orthorhombic Ba2SO in Pmma
functional: SCAN
remark: doubtful: it includes the strain energy of another functional's geometry
heat of formation: -2.49 eV atom⁻¹

rhombohedral ScHf3Co8 intermetallic in R3m
functional: DFT-PBEsol
heat of formation: -0.40 eV atom⁻¹

Mg2CdZnO4 in Pm
functional: PBEsol+D3
heat of formation: -2.02 eV atom⁻¹

tetragonal Zr4Cr2IrRh intermetallic in P4/mmm
functional: OFR2
remark: doubtful: it includes the strain energy of another functional's geometry
heat of formation: -0.37 eV atom⁻¹

CoAu2Ni2 in I4mm
functional: MS-PBEl
remark: doubtful: it includes the strain energy of another functional's geometry
heat of formation: 0.09 eV atom⁻¹

orthorhombic VGa intermetallic in Cmcm
functional: DFT-r2SCAN
remark: doubtful: it includes the strain energy of another functional's geometry
heat of formation: -0.18 eV atom⁻¹

trigonal Mn2RuC6P6 in P-31m
functional: WC
remark: doubtful: it includes the strain energy of another functional's geometry
heat of formation: 1.17 eV atom⁻¹

hexagonal UAgAl intermetallic in P6_3/mmc
functional: DFT-r2SCAN
heat of formation: -0.11 eV atom⁻¹

tetragonal Zr3Au2In intermetallic in P4/mmm
functional: r2SCAN-L
heat of formation: -0.42 eV atom⁻¹

tetragonal Cd2Sn2SeS3 in I4/mmm
functional: WC
remark: doubtful: it includes the strain energy of another functional's geometry
heat of formation: -0.52 eV atom⁻¹

monoclinic Sr2HfIrO6 (strontium hafnium iridium oxide) in C2/m
functional: DFT-r2SCAN
heat of formation: -2.74 eV atom⁻¹

orthorhombic Ti2Sb2TeSe in Imm2
functional: DFT-r2SCAN
heat of formation: -0.65 eV atom⁻¹

orthorhombic YC (yttrium carbide) in Cmcm
functional: DFT-r2SCAN
heat of formation: -0.10 eV atom⁻¹

Rh3Pt2Ni in P3m1
functional: optB86b-vdW
remark: not the ground state; doubtful: it includes the strain energy of another functional's geometry
heat of formation: 0.06 eV atom⁻¹

rhombohedral MgHg5S6 (magnesium mercury sulfide) in R32
functional: SevenNet-l3i5 (machine-learned potential)
heat of formation: -0.27 eV atom⁻¹

Ta2HfGe3C6 in P3m1
functional: MACE-MPA-0 (machine-learned potential)
heat of formation: 0.18 eV atom⁻¹

rhombohedral RbInBiH (rubidium indium bismuth hydride) in R3m
functional: RPA@r2SCAN
heat of formation: -0.26 eV atom⁻¹

cubic WGaBr6 (tungsten gallium bromide) in F-43m
functional: DFT-PBEsol
heat of formation: -0.58 eV atom⁻¹

WC-type MoC
functional: DFT-PBEsol
heat of formation: -0.23 eV atom⁻¹
measured: formation enthalpy -8.4 kJ/mol, or -0.0435 eV/atom (simple hexagonal, 298 K)

hexagonal Ba4Ir2AuZn intermetallic in P-6m2
functional: r2SCAN+rVV10
heat of formation: -0.28 eV atom⁻¹

orthorhombic Ag3GeS4 in Pmn2_1
functional: MS2
remark: doubtful: it includes the strain energy of another functional's geometry
heat of formation: -0.10 eV atom⁻¹

triclinic C6H6GaIO2 in P-1
functional: DFT (LDA)
remark: doubtful: it includes the strain energy of another functional's geometry
heat of formation: -0.36 eV atom⁻¹

orthorhombic AuNa2AsS4 in Pmn2_1
functional: DFT-PBEsol
heat of formation: -0.48 eV atom⁻¹

rhombohedral Pb4SSe3 in R-3m
functional: DFT-r2SCAN
heat of formation: -0.68 eV atom⁻¹